DFT results

RPBE run on a 5-atom Sn cluster on Ir(111), lowest form found, unreacted with the surface (remark: the same calculation in r2SCAN+rVV10 missed its lab check) finished: per-atom dissociation energy of the supported cluster into isolated adatoms = -0.01 eV, binding energy of one atom to the rest of the adsorbed cluster, relative to an isolated adatom (positive if bound) = -0.06 eV, E_b = (E_slab + n E_atom − E_cluster/slab)/n = 4.06 eV, fragmentation energy, N → 3 + 2 atoms, both fragments adsorbed = -0.19 eV
PBEsol run on Zn_3 cluster on α-cristobalite SiO2(101) with 4.9 single silanols per nm², lowest-energy geometry found, no chemical reaction with the support (remark: the same calculation in r2SCAN+rVV10 missed its lab check) finished: per-atom dissociation energy of the supported cluster into isolated adatoms = 0.19 eV, binding energy of one atom to the rest of the adsorbed cluster, relative to an isolated adatom (positive if bound) = 0.42 eV, E/atom above the bulk metal = 1.33 eV, E_b = (E_slab + n E_atom − E_cluster/slab)/n = 0.25 eV
RPBE run on a 5-atom Mn cluster on θ-TaN(0001), with a full layer of NH in the places of the next N, lowest form found, unreacted with the surface (remark: the same calculation in r2SCAN+rVV10 missed its lab check; rests on an intact structure that is metastable against reacting with the surface; an idealized termination) finished: per-atom dissociation energy of the supported cluster into isolated adatoms = -0.15 eV, binding energy of one atom to the rest of the adsorbed cluster, relative to an isolated adatom (positive if bound) = -0.17 eV, E_b = (E_slab + n E_atom − E_cluster/slab)/n = 1.61 eV
HSE06+D3(BJ)//r²SCAN+rVV10 run on In_4 on clean Si(100)-p(2×2) with buckled dimers, lowest-energy geometry found, no chemical reaction with the support (remark: the same calculation in r2SCAN+rVV10 missed its lab check; the flat form isn't level) finished: per-atom dissociation energy of the supported cluster into isolated adatoms = 0.32 eV, E_b = (E_slab + n E_atom − E_cluster/slab)/n = 3.00 eV, fragmentation energy, N → 2 + 2 atoms, both fragments adsorbed = -0.29 eV
rev-vdW-DF2 run on a 5-atom Al cluster on monolayer MoTe2, lowest form found, unreacted with the surface (remark: the same calculation in r2SCAN+rVV10 missed its lab check) finished: per-atom dissociation energy of the supported cluster into isolated adatoms = 0.73 eV, binding energy of one atom to the rest of the adsorbed cluster, relative to an isolated adatom (positive if bound) = 0.87 eV, E/atom above the bulk metal = 1.29 eV, E_b = (E_slab + n E_atom − E_cluster/slab)/n = 2.06 eV, fragmentation energy, N → 3 + 2 atoms, both fragments adsorbed = 1.92 eV
HSE06+D3(BJ)//r²SCAN+rVV10 run on a 2-atom Mn cluster on bare β-Si3N4(0001), lowest form found, unreacted with the surface (remark: the same calculation in r2SCAN+rVV10 missed its lab check; the flat form may be barely stable, or a saddle; the surface is metastable, as it has a lower form) finished: per-atom dissociation energy of the supported cluster into isolated adatoms = -0.62 eV, binding energy of one atom to the rest of the adsorbed cluster, relative to an isolated adatom (positive if bound) = -1.24 eV, E_b = (E_slab + n E_atom − E_cluster/slab)/n = 3.53 eV
PBEsol run on tungsten cluster (n = 6) on a graphene support, lowest-energy geometry found, no chemical reaction with the support (remark: the same calculation in r2SCAN+rVV10 missed its lab check) finished: per-atom dissociation energy of the supported cluster into isolated adatoms = 4.62 eV, binding energy of one atom to the rest of the adsorbed cluster, relative to an isolated adatom (positive if bound) = 6.33 eV, E/atom above the bulk metal = 3.49 eV, E_b = (E_slab + n E_atom − E_cluster/slab)/n = 5.65 eV, fragmentation energy, N → 4 + 2 atoms, both fragments adsorbed = 7.25 eV, fragmentation energy, N → 3 + 3 atoms, both fragments adsorbed = 7.86 eV
RPBE run on Nb4 cluster on Co(0001), lowest-energy geometry found, no chemical reaction with the support (remark: the same calculation in r2SCAN+rVV10 missed its lab check) finished: per-atom dissociation energy of the supported cluster into isolated adatoms = 0.21 eV, binding energy of one atom to the rest of the adsorbed cluster, relative to an isolated adatom (positive if bound) = 0.43 eV, E/atom above the bulk metal = 0.93 eV, E_b = (E_slab + n E_atom − E_cluster/slab)/n = 5.46 eV, fragmentation energy, N → 2 + 2 atoms, both fragments adsorbed = 0.95 eV